Calculated properties

Compound & Space group & Case & Method & Remark & Energy relative to the I4mm order [meV/atom] \\
\hline
BaCaHf2O6 (barium calcium hafnium oxide) & No. 99 & P4mm order with 33% unlike pairs & r²SCAN & doubtful: it includes the strain energy of another functional's geometry & 7.253 \\
La4BiSb (lanthanum bismuth antimonide) & No. 63 & - & r2SCAN+SOC & doubtful: it includes the strain energy of another functional's geometry & 1.777 \\
YSc2In2N5 (yttrium scandium indium nitride) & No. 63 & - & GGA-PBE & doubtful: it includes the strain energy of another functional's geometry & -1.310 \\
MoWO5 & Cmmm & - & LAK & doubtful: it includes the strain energy of another functional's geometry & -5.353 \\
SrPbTi2O6 (strontium lead titanium oxide) & No. 99 & P4mm order with 33% unlike pairs & MACE-MPA-0 (machine-learned potential) & - & 9.499 \\